Within GGA-PBEsol, Cd3S2Te3Zn2(100) surface (Imm2) (film 8.6 angstroms in thickness) is found to have a valence band maximum below the vacuum level of 5.1 eV.

The (11-20) facet of KNaCu2Te2 (potassium sodium copper telluride) (P-3m1) (film 4.4 angstroms in thickness) was studied in HISS, where its valence band maximum below the vacuum level equals 5.0 eV.

Within GGA-PBEsol, BCdLiO3(001) surface (P-1) (film 16.5 angstroms in thickness) is found to have a valence band maximum below the vacuum level of 6.0 eV.

The (0001) facet of YF3 (yttrium fluoride) (P-3c1) (film 6.9 angstroms in thickness) was studied in HISS+SOC, where its valence band maximum below the vacuum level equals 11.2 eV.

Within HSE, the (101) surface of ScAgTe2 (P-421m) (15.1 Å film) is found to have a valence band maximum below the vacuum level of 5.4 eV.

Al4As2GaSb3(010) surface (Cm) (film 4.2 angstroms in thickness) was studied in r²SCAN, where its valence band maximum below the vacuum level equals 5.5 eV.

Within r2SCAN+D3(BJ), the (10-11) surface of ilmenite-type ZnGeO3 (R-3) (4.1 Å film) is found to have a valence band maximum below the vacuum level of 6.8 eV.

The (11-20) facet of InGaZnO4 (indium gallium zinc oxide) (R3m) (film 8.3 angstroms in thickness) was studied in HSE06+D3(BJ), where its valence band maximum below the vacuum level equals 7.1 eV.

Within AM05, a neutral Pt vacancy in a sheet of Pt3NiO8 (platinum nickel oxide) (36 atoms per supercell) is found to have a valence band maximum below the vacuum level of 7.2 eV.

S3Se2Zn5(100) surface (Imm2) (film 5.8 angstroms in thickness) was studied in N12, where its valence band maximum below the vacuum level equals 5.8 eV.

Within mBEEF, Ag2GeS4Sr(001) surface (I222) (film 7.6 angstroms in thickness) is found to have a valence band maximum below the vacuum level of 5.8 eV.

orthorhombic antiperovskite OSiSr3(100) surface (film 14.1 angstroms in thickness) was studied in r²SCAN, where its valence band maximum below the vacuum level equals 1.8 eV.

Within HSE, the (100) facet of YRuO3 (yttrium ruthenium oxide) (Pnma) (film 11.6 angstroms in thickness) is found to have a valence band maximum below the vacuum level of 5.1 eV.

The (100) facet of BeCdSe2 (beryllium cadmium selenide) (Pmn21) (film 7.8 angstroms in thickness) was studied in r2SCAN+SOC, where its valence band maximum below the vacuum level equals 6.2 eV.

The (100) facet of Cs2SrPb2Se4 (cesium strontium lead selenide) (C2/m) (film 8.3 angstroms in thickness) was studied in HSE03, where its valence band maximum below the vacuum level equals 4.7 eV.

Br2F3Tl5(010) surface (C2/m) (film 8.6 angstroms in thickness) was studied in GGA-PBEsol, where its valence band maximum below the vacuum level equals 5.4 eV.